DFT results

Crystal	Space group	Functional	Remark	net magnetic moment μ [μB per atom]
NbMoO₂	Pm	r²SCAN	the magnetic order is undecided	0.07
NaTi(CN₂)₂	Pbcn	r²SCAN	-	0.12